MnTi2S4 [C2/m] by DFT-r2SCAN -> elastic constant (C11) 127 GPa, elastic constant (C12) 37.8 GPa, elastic constant (C13) 33.6 GPa, elastic constant (C22) 154 GPa, elastic constant (C23) 32.6 GPa, elastic constant (C33) 144 GPa
LaPdRuSi₂ [I4̄m2, #119] by DFT-r2SCAN -> interband ε2 (0.5 eV) 41, interband ε2 (0.75 eV) 36, interband ε2 (1 eV) 30, interband ε2 (1.25 eV) 20, interband ε2 (1.5 eV) 18, interband ε2 (2 eV) 18
Ba₄Bi₄Zn [P4₂/nmc, #137] by r2SCAN+rVV10 -> calculated band gap 0.00 eV
FeN [F4̄3m, #216] by DFT-r2SCAN -> mean Bader charge (Fe) 1.43 e, mean Bader charge (N) -1.43 e